First-principles data

Calculations on an O atom (bonded to 2 In and 2 Zn; 2.88 Å from the defect) at interstitial H (charge -1; as H on metal; nearest metals Zn at 1.7 Å, Zn at 1.8 Å, In at 2.9 Å, Zn at 3.0 Å and Zn at 3.2 Å) in amorphous indium-zinc oxide (1:2 In:Zn) with r²SCAN (remark: not checked against measurements; a learned potential made the glass; usually not the lowest form at this charge; without the cell's charged background, about 0.2 eV higher per unit of positive charge; with the core hole its sign may differ) yield an O 1s XPS binding energy shift (initial-state approximation) referenced to the mean of all O sites in the defect-free film of 0.51 eV and a ΔEB(O 1s, initial state) with respect to the same site in the defect-free cell of -0.04 eV.
With RPBE//r²SCAN+rVV10, we obtain for the ligand transfer F* + In(CH3)3 → CH3* + InF(CH3)2, which hands CH3 to a top Al atom (originally bonded to 2 O and 2 F) on fluorinated α-Al2O3(0001) with 10.2 F/nm² (periodic surface cell, 1.37 nm² in area) (remark: not checked against measurements; the starting site has a lower form) an adsorption energy of the reactant in the initial state, negative when bound of -0.28 eV, an energy of reaction between the separated reactants and the separated products of 0.33 eV, a ΔE_rxn (separated reactants → adsorbed products, before desorption) of -0.43 eV and an energy change on desorption of the gaseous product of 0.76 eV.
Calculations on a Ba–Cu defect pair (Ba_{Hf}–Cu_{i}) in monoclinic hafnium(IV) oxide (charge 0, spin 1/2, about C1 symmetry, nucleus: O with 1 Cu at 1.93 Å and 3 Hf at 2.13 to 2.21 Å, 1.93 Å from the atom with the most spin) with HSE06 yield a net p-electron spin within the atom's projector augmented-wave sphere of 0.082 electrons.
With HSE06, we obtain for interstitial H in the Si2N2O/Si(001) interface region (1.0 Å into the Si from interface 1, bonded to 1 Si at charge +1 and to 1 Si at charge -1, EF at the Si VBM, vs. H2 molecules) (remark: one site in one model; its depth differs with its charge; not checked against measurements) an E^f (q = -1) of 2.11 eV.
With r²SCAN+rVV10 on r²SCAN geometries, we obtain for a single interstitial Ir atom in a-Si4O5N2 (most stable site in each amorphous cell, cell-averaged) (remark: not checked against measurements; a learned potential made the glass; inside a band) a transition level ε(2+/3+) measured from the VBM of -0.75 eV.
Calculations on the reaction Rh(Cp)* + O* → Rh* + cyclo[CH(O)CHCHCHCH]* on Rh(211) with harmonic transition-state theory on optB88-vdW//rev-vdW-DF2 (remark: the same calculation in rev-vdW-DF2 missed its lab check on barriers; an adsorbate's ring lies on the surface, and has nearly left its metal; the saddle is only one stage's, and another may be higher; a much lower path may exist; DFT didn't follow the whole path) yield a log10 of the site-normalized forward rate constant in s⁻¹ at unit coverages, 200 °C of -10.6, a log10 of the site-normalized forward rate constant in s⁻¹ at unit coverages, 300 °C of -6.4 and a log10 of the site-normalized forward rate constant in s⁻¹ at unit coverages, 400 °C of -3.5.
With rev-vdW-DF2//r²SCAN+rVV10, we obtain for the etch step *Zn + *OH + HF(g) + NH3(g) → *Zn-F + H2O(g) + NH3(g) (HF turning OH into H2O, with NH3 as the proton's relay) on hydroxylated wurtzite ZnO(0001), with 5.6 bridging OH per nm² (1.08 nm² cell) (remark: not checked against measurements; a higher saddle may lie on the way; a lower path may exist; the polar slab has an unscreened field; the saddle covers only a later part of the step) a forward barrier from the starting geometry of the path of 0.01 eV and a transition-state energy minus the sum of the isolated reactant energies of -1.82 eV.
Calculations on an O atom (bonded to 3 Ga; 2.67 Å from the defect) at an O vacancy with one H 2.6 Å away (charge -1; as H on metal; the missing O was bonded to 4 Ga; the metals nearest to the vacant site are Ga at 1.5 Å, Ga at 1.8 Å, Ga at 2.3 Å, Ga at 2.3 Å and Ga at 3.3 Å) in amorphous Ga2O3 (a-Ga2O3) with r²SCAN (remark: not checked against measurements; a learned potential made the glass; metals trap two of the electrons; without the cell's charged background, about 0.2 eV higher per unit of positive charge; with the core hole its sign may differ) yield an O 1s XPS binding energy shift (initial-state approximation) referenced to the mean of all O sites in the defect-free film of -0.32 eV and a ΔEB(O 1s, initial state) with respect to the same site in the defect-free cell of -0.16 eV.
With LAK + Landauer transport, we obtain for W at the Σ27 (115)[1-10] symmetric tilt grain boundary in fcc Cu (substituting for Cu, 3.01 solute atoms per nm²) (remark: the same calculation in r2SCAN missed its lab check on pure metals' clean boundaries; may depend on the cell's size; may not be converged) an impurity-induced excess boundary resistance (resistance × area) of 0.408 fΩ m², a RA product of 0.532 fΩ m², a mean reflection coefficient for electrons of 37.5 % and a ballistic Landauer conductance per unit area of 0.7045 ×10¹⁵ S/m².
With r²SCAN on r²SCAN+rVV10 geometries, we obtain for a C atom (bonded to H and 2 C, and to Cu of the surface) of intact adsorbed hexafluoroacetylacetone (enol) on bare Cu2O(111) (coverage 0.81 per nm²) (remark: another termination may be more stable; the surface is metastable, as it has a lower form; includes a rearrangement of the slab; at best metastable, as a reacted form is lower) a ground-state Bader charge of C of -0.17 e, a final-state partial charge on C from Bader analysis, including the charge of the core hole of -1.13 e and a number of electrons gained by the adsorbate on core-hole formation from Bader analysis, which overestimates the charge transfer of 0.40.
With rev-vdW-DF2, we obtain for the band of the Si-O stretch of O bonded to Hf and Si (mixed with the Hf-O stretch of O bonded to Hf and Si; one mode per cell) at the reacting site after the step O-H* + HfI4 → O-HfI3* + HI on hydroxylated α-cristobalite SiO2(101) (single silanols, 4.9 OH/nm²) (computational cell 1.6 nm² in area) (remark: such values missed their lab check in r2SCAN+rVV10; the product may have lower forms) an ω_harm of 989 cm^-1.
With r²SCAN+rVV10, we obtain for a lone W atom adsorbed on H-covered Si(100)-2×1 (two H per dimer, one on each Si atom) (remark: this method missed its lab check on barriers; the search for paths was incomplete; the adatom is metastable, as it's lower once it enters or rearranges the surface; it may sink or react before it hops; it lies within the top layers, so is no ordinary adatom; it has partly or wholly broken a bond of the surface; assumes that the spin changes freely along the path) a ΔE_hop, easy direction of 1.120 eV.
Calculations on cleavage of chlorine from surface-bound Al(CH3)3Cl, with Al(CH3)3 and Cl both staying adsorbed, on NiAl(100) terminated by aluminum with harmonic transition-state theory on r²SCAN+rVV10//rev-vdW-DF2 (remark: the same calculation in rev-vdW-DF2 missed its lab check on barriers; a bond is so stretched that an adsorbate may be little more than its pieces) yield a log10 of the forward rate constant in s⁻¹ at 200 °C of 12.3, a log10 of the forward rate constant in s⁻¹ at 300 °C of 12.3 and a log10 of the forward rate constant in s⁻¹ at 400 °C of 12.3.
Calculations on the reaction In* + 3 F* + 2 THF(g) → In vacancy + InF3(THF)2(g) at a top In atom (originally bonded to 3 O and 3 F) on bixbyite-structure In2O3(111) fluorinated to 3.4 F per nm² (periodic surface cell, 1.78 nm² in area) with ωB97M-V//r²SCAN+rVV10 (remark: not checked against measurements) yield a total reaction energy per atom removed of 4.30 eV.
Calculations on a Ga atom (bonded to 4 O at 1.83 to 1.87 Å) (the 2nd highest in coupling of 3 such) in amorphous gallium-zinc oxide (5:1 Ga:Zn) (quenched, defect-free, sample ID 4) with r²SCAN (remark: such values missed their lab check; a learned potential made the glass) yield a nuclear quadrupole coupling constant C_Q of ⁷¹Ga of 12.6 MHz and a quadrupole asymmetry parameter η of 0.38.
Calculations on a V_O with two trapped H atoms in a-InGaZnO4 quenched at 3 K/ps (site mean) with r²SCAN + transition-state theory (remark: a learned potential made the glass; not checked against measurements; in r2SCAN it would probably ionise first at some sites) yield a decimal logarithm of the per-second rate of the lowest-barrier step from two metal-bonded H to H2 at 100 °C, charge 0 of -1.6.
Calculations on an O atom (bonded to 1 In, 1 Ga and 2 Zn; 3.66 Å from the defect) at an O vacancy holding one H (charge +1; as H on metal; the missing O was bonded to 1 Ga and 3 Zn; nearest metals Zn at 1.9 Å, Zn at 1.9 Å, Ga at 2.4 Å, Zn at 3.0 Å and Ga at 3.4 Å) in a-In–Ga–Zn–O with cation ratio In:Ga:Zn = 1:3:2 with r²SCAN (remark: such values missed their lab check; a learned potential made the glass) yield a C_Q(¹⁷O) of 1.45 MHz and a quadrupole asymmetry parameter η of 0.46.
With r²SCAN, we obtain for BeO (space group P63mc) (wurtzite structure, in tension along [0001], other stresses relaxed) an interatomic distance of the most elongated Be-O neighbor pair at 0% strain in tension of 1.653 angstrom, an interatomic distance of the most elongated Be-O neighbor pair at 1% strain in tension of 1.667 angstrom, an interatomic distance of the most elongated Be-O neighbor pair at 2.5% strain in tension of 1.688 angstrom, an interatomic distance of the most elongated Be-O neighbor pair at 5% strain in tension of 1.732 angstrom, an interatomic distance of the most elongated Be-O neighbor pair at 7.5% strain in tension of 1.789 angstrom and an interatomic distance of the most elongated Be-O neighbor pair at 8.8% strain in tension of 1.828 angstrom.
With r²SCAN, we obtain for interstitial Si near the interface of HfO2/SiO2 on Si(001) (2.6 Å into the amorphous SiO2 from interface 1, the upper (001) face of Si against SiO2, bonded to 2 O at charge +2, bonded to 1 O + 2 Si at charge -2) (remark: one site in one model; one charge is only metastable; includes a wider rearrangement of the stack; the defect moves or rebonds away from this site; not converged with the cell's size; the same calculation in HSE06 missed its lab check) a trap energy ET − EV for the -1/-2 transition, referenced to the Si valence band of 0.98 eV.
Calculations on the aqueous equilibrium [Ba(C6H5O7)(H2O)5]⁻ + 2 H2O ⇌ [Ba(C6H5O7)(OH)(H2O)6]²⁻ + H⁺ (ligand, in any protonation state: citrate) with ωB97M-V/C-PCM//B3LYP-D4 with no outer waters and a literature proton hydration energy (remark: the same calculation in ωB97M-V/SMD missed its lab check) yield an acid dissociation exponent at 25 °C of 17.9.
With r²SCAN, we obtain for an O atom (bonded to 4 Ga; 2.86 Å from the defect) at an O vacancy holding one H (charge -1; as H on metal; the missing O was bonded to 2 Ga and 1 Zn; nearest metals Ga at 1.8 Å, Ga at 1.9 Å, Ga at 3.1 Å, Ga at 3.1 Å and Zn at 3.3 Å) in amorphous Ga-Zn oxide (Ga:Zn = 2:1) (remark: such values missed their lab check; a learned potential made the glass; metals trap two of the electrons) a C_Q(¹⁷O) of -1.92 MHz and a quadrupole asymmetry parameter η of 0.59.
Calculations on O interstitial near the amorphous HfO2/amorphous SiO2 interface (1.0 Å deep in amorphous HfO2 measured from interface 2, +2 state with 2 Hf and 1 O neighbours, -2 state with 2 Hf and 1 Si neighbours) with HSE06 (remark: one site in one model; the defect moves or rebonds away from this site; not converged with the cell's size; this method missed its lab check; includes rebonding) yield a mass-weighted distortion ΔQ (0/-2) of 20.9 amu^½ Å.
With rev-vdW-DF2, we obtain for the reaction Ir(hfac)(CO)2* → Ir(hfac)(CO)* + CO* on Ir(111) precovered with 23.0 B per nm² (1.61 nm² cell, hfac: hexafluoroacetylacetonate) (remark: this method missed its lab check on clean surfaces' barriers; the layer has a lower arrangement that the search missed; the surface itself rearranges; the layer rearranges into a higher form than its reference, and a lower one may exist; the search may have missed a lower arrangement of the layer) a transition-state energy relative to the gas-phase reactant of -2.93 eV and a coverage-induced shift of the transition-state energy from its clean-surface value, both relative to the gas phase of -0.40 eV.
With ωB97M-V//ωB97X-D3(BJ), we obtain for the gas-phase reaction Ru(C2H5)Cp(CO)2 + Si(OH)3(Si(OH)3) → Ru(Si(OH)3)(C2H5)(CO)2 + Si(OH)3(cyclo[CHCHCHCHCH]) (second reactant: a molecular model of an oxygen vacancy, which is an Si-Si bond; surface modeled: silica) an Eckart tunneling correction factor for the highest transition state at 100 °C of 1, an Eckart tunneling correction factor for the highest transition state at 200 °C of 1, an Eckart tunneling correction factor for the highest transition state at 300 °C of 1 and an Eckart tunneling correction factor for the highest transition state at 400 °C of 1.